Compound; System; Theory; Band gap by G0W0 from r2SCAN with spin-orbit coupling [eV]; Splitting of the conduction edge between the spins by G0W0 from r2SCAN with spin-orbit coupling [eV]; Margin from the conduction edge up to the lowest empty d level by G0W0 from r2SCAN with spin-orbit coupling [eV]
dolomite-type MnSnB₂O₆; start: r²SCAN; spin-polarised G0W0 from r2SCAN (with PBEsol+U's spin-orbit coupling added); 4.82; 0.00; 1.76